Crystal & Symmetry & Theory & E_onset (direct absorption, α = 1/μm) [eV] & Calculated excess of the optical onset over the energy gap [eV] & E_onset (direct absorption, α = 10/μm) [eV] & Direct-transition absorption coefficient α(589 nm) [per μm] & Ideal solar cell efficiency for a 0.5 μm thick absorber with direct absorption only [%] \\
\hline
Br6CsInPb & P312 & r2SCAN+rVV10 shifted to the HSE06 gap & 3.77 & 0.24 & 4.70 & 0.00 & 0.2 \\
ordered RbBr0.4Cl0.6 & C2/m & r2SCAN+rVV10 shifted to the HSE06 gap & 5.74 & 0.08 & 6.50 & 0.00 & 0.0 \\
AcCl8KPb2 & Pmmm & r2SCAN shifted to the HSE06 gap with spin–orbit coupling & 4.40 & 0.52 & 4.62 & 0.00 & 0.0 \\
K3YbV2O8 & P-3m1 & r2SCAN shifted to the HSE06 gap & 4.85 & 0.04 & 5.22 & 0.00 & 0.0 \\
C10H8O4N6 & P-1 & r2SCAN+rVV10 shifted to the HSE06 gap & 3.71 & 0.00 & 3.75 & 0.00 & 0.5 \\
Br6CsU & R-3m & r2SCAN+U shifted to the HSE06 gap & 2.81 & 0.07 & 3.31 & 0.00 & 6.8 \\
La3YFe4O12 & Pm & r2SCAN+U shifted to the HSE06 gap & 3.74 & 0.10 & 3.95 & 0.00 & 0.5 \\
Br4HfI2In2 & C2/m & r2SCAN+rVV10 shifted to the HSE06 gap & 3.17 & 0.24 & 3.39 & 0.00 & 2.7 \\